Computed values

tetragonal Ag2InTaTe4 in I-42m was studied in r2SCAN+rVV10, where its crystallographic density Dx equals 6.27 g/cm3, its decomposition energy (negative if stable) equals 247 meV atom⁻¹ and its cohesive energy per atom equals 3.49 eV per atom.

tetragonal RhAuZn2 in P4/mmm was studied in r2SCAN, where its crystallographic density Dx equals 12.43 g/cm3, its decomposition energy (negative if stable) equals 23 meV atom⁻¹, its cohesive energy per atom equals 3.33 eV per atom and its Fermi-level density of states equals 0.32 per eV per atom.

Within r2SCAN, tetragonal ZrNb2 in I4/mmm is found to have a crystallographic density Dx of 7.77 g/cm3, a decomposition energy (negative if stable) of 55 meV atom⁻¹, a cohesive energy per atom of 6.13 eV per atom and a Fermi-level density of states of 1.36 per eV per atom.

cubic PdAs6P in Pm-3m was studied in LDA, where its crystallographic density Dx equals 6.88 g/cm3 and its Fermi-level density of states equals 0.46 per eV per atom.

Within r2SCAN, rhombohedral MgTiSb2O6 in R3m is found to have a crystallographic density Dx of 5.14 g/cm3, a decomposition energy (negative if stable) of 98 meV atom⁻¹ and a cohesive energy per atom of 5.09 eV per atom.

tetragonal BaIn2Pb2 in I4/mmm was studied in r2SCAN, where its crystallographic density Dx equals 7.79 g/cm3, its decomposition energy (negative if stable) equals 13 meV atom⁻¹, its cohesive energy per atom equals 2.94 eV per atom and its Fermi-level density of states equals 0.30 per eV per atom.

monoclinic RbGeS2 in C2/m was studied in r2SCAN+rVV10, where its crystallographic density Dx equals 3.13 g/cm3, its decomposition energy (negative if stable) equals 55 meV atom⁻¹ and its cohesive energy per atom equals 3.65 eV per atom.

As measured, TlI (Cmcm) has a density of 7.09 g/cm³ (specific gravity) and a cohesive energy of 2.1 eV per atom. yellow TlI was studied in r2SCAN+rVV10, where its crystallographic density Dx equals 7.20 g/cm3, its decomposition energy (negative if stable) equals -172 meV atom⁻¹ and its cohesive energy per atom equals 2.63 eV per atom.

Within r2SCAN+rVV10, triclinic BaAl2TeBr6 in P1 is found to have a crystallographic density Dx of 3.78 g/cm3, a decomposition energy (negative if stable) of 32 meV atom⁻¹ and a cohesive energy per atom of 3.62 eV per atom.

Within r2SCAN, tetragonal MgNi2Si2 in I4/mmm is found to have a crystallographic density Dx of 4.76 g/cm3, a decomposition energy (negative if stable) of 53 meV atom⁻¹, a cohesive energy per atom of 4.46 eV per atom and a Fermi-level density of states of 0.48 per eV per atom.

Measurements on ThSiTe (tetragonal) find a density of 8.07 g/cm³ (powder, calculated from X-ray cell). tetragonal ThSiTe in I4/mmm was studied in r2SCAN, where its crystallographic density Dx equals 7.97 g/cm3, its decomposition energy (negative if stable) equals 32 meV atom⁻¹, its cohesive energy per atom equals 5.30 eV per atom and its Fermi-level density of states equals 0.20 per eV per atom.

monoclinic Ho2MgTiO6 in P21/m was studied in r2SCAN, where its crystallographic density Dx equals 7.41 g/cm3 and its decomposition energy (negative if stable) equals 17 meV atom⁻¹.

monoclinic SnI2O6F2 in P21 was studied in r2SCAN+rVV10, where its crystallographic density Dx equals 5.29 g/cm3, its decomposition energy (negative if stable) equals -23 meV atom⁻¹ and its cohesive energy per atom equals 3.38 eV per atom.

Within r2SCAN, orthorhombic LaRhSi2 in Cmcm is found to have a crystallographic density Dx of 6.40 g/cm3, a decomposition energy (negative if stable) of 5 meV atom⁻¹, a cohesive energy per atom of 5.67 eV per atom and a Fermi-level density of states of 0.48 per eV per atom.

Within PBE, trigonal Li6PCl3 in P3m1 is found to have a crystallographic density Dx of 1.55 g/cm3, a decomposition energy (negative if stable) of 43 meV atom⁻¹ and a cohesive energy per atom of 3.11 eV per atom.

La2GeI2 in R-3m was studied in r2SCAN+rVV10, where its crystallographic density Dx equals 5.35 g/cm3, its decomposition energy (negative if stable) equals -16 meV atom⁻¹ and its cohesive energy per atom equals 4.58 eV per atom.

Within r2SCAN, monoclinic CsGeF3 in P21/m is found to have a crystallographic density Dx of 3.83 g/cm3, a decomposition energy (negative if stable) of 67 meV atom⁻¹ and a cohesive energy per atom of 4.09 eV per atom.

Within r2SCAN, monoclinic NaNbSiO5 in Cc is found to have a crystallographic density Dx of 3.80 g/cm3, a decomposition energy (negative if stable) of -11 meV atom⁻¹ and a cohesive energy per atom of 6.15 eV per atom.

Within r2SCAN, TaWC2 in P63/mmc is found to have a crystallographic density Dx of 15.11 g/cm3, a cohesive energy per atom of 8.03 eV per atom and a Fermi-level density of states of 0.445 per eV per atom.

Within r2SCAN+U, rhombohedral FeAsF6 in R3 is found to have a crystallographic density Dx of 3.76 g/cm3.

Experiment gives InS (Pnnm) a density of 5.18 g/cm³. rhombohedral InS in R-3m was studied in r2SCAN+rVV10, where its crystallographic density Dx equals 5.22 g/cm3, its decomposition energy (negative if stable) equals 95 meV atom⁻¹ and its cohesive energy per atom equals 3.47 eV per atom.

monoclinic BaThTe4 in C2/m was studied in r2SCAN+rVV10, where its crystallographic density Dx equals 6.89 g/cm3, its decomposition energy (negative if stable) equals -14 meV atom⁻¹, its cohesive energy per atom equals 4.58 eV per atom and its Fermi-level density of states equals 0.09 per eV per atom.

Experiment gives CuAlO2 (delafossite, R-3m) a density of 5.06 g/cm³. Within r2SCAN, 2H delafossite CuAlO2 is found to have a crystallographic density Dx of 5.14 g/cm3, a decomposition energy (negative if stable) of -30 meV atom⁻¹ and a cohesive energy per atom of 5.58 eV per atom.

orthorhombic Sr2WRe2O12 in Pba2 was studied in r2SCAN, where its crystallographic density Dx equals 4.55 g/cm3, its decomposition energy (negative if stable) equals 69 meV atom⁻¹ and its cohesive energy per atom equals 5.94 eV per atom.